- amorphous Ga-Zn oxide (Ga:Zn = 1:2), O atom (of a hydroxyl; neighbours Ga at 2.02 Å (which has 4 O), Zn at 2.03 Å (4 O), Zn at 2.24 Å (5 O); H at 0.970 Å; 0.97 Å from the defect) at an O vacancy holding two H (charge +2; as one H on metal and a hydroxyl; the missing O was bonded to 1 Ga and 3 Zn; nearest metals Ga at 1.7 Å, Zn at 2.3 Å, Zn at 2.8 Å, Zn at 3.0 Å and Zn at 3.4 Å): r²SCAN (remark: such values missed their lab check; a learned potential made the glass) ¹⁷O NMR quadrupolar coupling parameter C_Q -5.87 MHz, quadrupole asymmetry parameter η 0.35
- amorphous In-Ga-O with In:Ga = 1:2, O atom (bonded to 1 In and 2 Ga; 3.49 Å from the defect) at an O vacancy (charge +2; the missing O was bonded to 1 In and 3 Ga; nearest metals Ga at 1.8 Å, Ga at 2.3 Å, In at 2.8 Å, Ga at 3.2 Å and Ga at 3.5 Å): r²SCAN (remark: such values missed their lab check; a learned potential made the glass) ¹⁷O NMR quadrupolar coupling parameter C_Q 4.21 MHz, quadrupole asymmetry parameter η 0.57
- amorphous In-Zn-O with In:Zn = 5:1, O atom (bonded to 2 In and 1 Zn; 3.59 Å from the defect) at an O vacancy holding two H (charge +2; as one H on metal and a hydroxyl; the missing O was bonded to 3 In; nearest metals In at 2.0 Å, In at 2.3 Å, In at 2.7 Å, Zn at 2.8 Å and In at 3.5 Å): HSE06 on r2SCAN geometries (remark: such values missed their lab check; a learned potential made the glass) ¹⁷O NMR quadrupolar coupling parameter C_Q 3.89 MHz
- amorphous In-Zn-O with In:Zn = 1:5, O atom (bonded to 4 Zn; 3.93 Å from the defect) at interstitial H (charge +1; as a hydroxyl; nearest metals Zn at 2.4 Å, Zn at 2.4 Å, Zn at 2.6 Å, Zn at 2.6 Å and In at 2.7 Å): r²SCAN (remark: such values missed their lab check; a learned potential made the glass) ¹⁷O NMR quadrupolar coupling parameter C_Q 2.80 MHz, quadrupole asymmetry parameter η 0.49
- amorphous Ga-Zn-O with Ga:Zn = 1:1, O atom (bonded to 2 Ga and 1 Zn; 2.92 Å from the defect) at an O vacancy (charge 0; the missing O was bonded to 3 Ga; nearest metals Ga at 1.5 Å, Ga at 1.9 Å, Ga at 2.1 Å, Zn at 3.2 Å and Zn at 3.6 Å): r²SCAN (remark: such values missed their lab check; a learned potential made the glass; includes a lasting rearrangement of the glass) ¹⁷O NMR quadrupolar coupling parameter C_Q 5.31 MHz, quadrupole asymmetry parameter η 0.52
- amorphous Ga-Zn-O with Ga:Zn = 2:1, O atom (bonded to 3 Ga and 1 Zn; 3.63 Å from the defect) at interstitial H (charge +1; as a hydroxyl; nearest metals Ga at 2.4 Å, Zn at 2.5 Å, Ga at 2.5 Å, Ga at 2.6 Å and Zn at 3.3 Å): LAK on r2SCAN geometries (remark: such values missed their lab check; a learned potential made the glass) ¹⁷O NMR quadrupolar coupling parameter C_Q -2.49 MHz
- amorphous indium gallium zinc oxide with an atomic ratio of In:Ga:Zn = 1:3:2, O atom (bonded to 2 Ga and 1 Zn; 3.14 Å from the defect) at an O vacancy (charge +2; the missing O was bonded to 3 Ga; nearest metals Ga at 1.9 Å, Ga at 2.1 Å, Ga at 2.4 Å, Ga at 3.3 Å and Ga at 3.3 Å): LAK on r2SCAN geometries (remark: such values missed their lab check; a learned potential made the glass; includes a lasting rearrangement of the glass) ¹⁷O NMR quadrupolar coupling parameter C_Q 5.18 MHz
- amorphous indium gallium zinc oxide with an atomic ratio of In:Ga:Zn = 2:1:2, O atom (bonded to 4 In at 2.10 to 2.29 Å), non-defective cell, melt-quench realization 5: r2SCAN with semicore states (remark: such values missed their lab check; a learned potential made the glass) ¹⁷O NMR quadrupolar coupling parameter C_Q -2.81 MHz
- amorphous indium gallium zinc oxide with an atomic ratio of In:Ga:Zn = 3:1:1, O atom (bonded to 2 In and 1 Ga; 3.16 Å from the defect) at an O vacancy holding one H (charge -1; as H on metal; the missing O was bonded to 3 In and 1 Zn; nearest metals In at 2.0 Å, Zn at 2.2 Å, In at 2.3 Å, In at 2.3 Å and Ga at 3.0 Å): HSE06 on r2SCAN geometries (remark: such values missed their lab check; a learned potential made the glass; it may ionize in a larger cell; metals trap two of the electrons, and in HSE06 such forms are almost never as stable as charge +1; includes a lasting rearrangement of the glass) ¹⁷O NMR quadrupolar coupling parameter C_Q 4.58 MHz
- amorphous In-Ga-O with In:Ga = 1:5, O atom (bonded to 3 Ga; 3.65 Å from the defect) at an O vacancy (charge +2; the missing O was bonded to 1 In and 2 Ga; nearest metals Ga at 2.1 Å, Ga at 2.3 Å, In at 2.4 Å, Ga at 3.1 Å and Ga at 3.2 Å): LAK on r2SCAN geometries (remark: such values missed their lab check; a learned potential made the glass; includes a lasting rearrangement of the glass) ¹⁷O NMR quadrupolar coupling parameter C_Q 6.00 MHz
- amorphous indium gallium zinc oxide with an atomic ratio of In:Ga:Zn = 1:1:4, O atom (bonded to 2 In and 2 Zn at 1.93 to 2.52 Å), non-defective cell, melt-quench realization 6: r2SCAN with semicore states (remark: such values missed their lab check; a learned potential made the glass) ¹⁷O NMR quadrupolar coupling parameter C_Q 2.17 MHz
- amorphous In-Zn oxide (In:Zn = 1:2), O atom (bonded to 1 In and 3 Zn at 1.90 to 2.11 Å), defect-free, quenched sample 3: r2SCAN with semicore states (remark: such values missed their lab check; a learned potential made the glass; the sign means little, as η is near 1) ¹⁷O NMR quadrupolar coupling parameter C_Q -2.55 MHz
- amorphous indium gallium zinc oxide with an atomic ratio of In:Ga:Zn = 2:1:3, O atom (bonded to 1 In, 1 Ga and 1 Zn; 3.98 Å from the defect) at two interstitial H from a split H2 (charge 0; as one H on metal and a hydroxyl; the metals nearest to either H are Zn at 1.7 Å, Zn at 1.8 Å, Zn at 2.2 Å, In at 2.6 Å and In at 2.8 Å): LAK on r2SCAN geometries (remark: such values missed their lab check; a learned potential made the glass; the sign means little, as η is near 1) ¹⁷O NMR quadrupolar coupling parameter C_Q -3.93 MHz
- amorphous indium gallium zinc oxide with an atomic ratio of In:Ga:Zn = 2:3:1, O atom (bonded to 2 In and 1 Ga; 3.99 Å from the defect) at an O vacancy holding one H (charge -1; as H on metal; the missing O was bonded to 1 In, 2 Ga and 1 Zn; nearest metals Ga at 1.6 Å, Ga at 1.8 Å, Zn at 2.5 Å, In at 2.8 Å and Ga at 3.3 Å): HSE06 on r2SCAN geometries (remark: such values missed their lab check; a learned potential made the glass; metals trap two of the electrons, and in HSE06 such forms are almost never as stable as charge +1) ¹⁷O NMR quadrupolar coupling parameter C_Q -2.57 MHz
- amorphous indium gallium zinc oxide with an atomic ratio of In:Ga:Zn = 1:1:2, O atom (bonded to 1 Ga and 2 Zn at 1.81 to 1.94 Å), non-defective cell, melt-quench realization 7: LAK on r2SCAN geometries (remark: such values missed their lab check; a learned potential made the glass) ¹⁷O NMR quadrupolar coupling parameter C_Q 4.43 MHz
- amorphous In-Ga-Zn oxide (In:Ga:Zn = 1:3:6), O atom (bonded to 4 Zn at 1.92 to 2.10 Å), defect-free, quenched sample 5: r2SCAN with semicore states (remark: such values missed their lab check; a learned potential made the glass) ¹⁷O NMR quadrupolar coupling parameter C_Q -1.63 MHz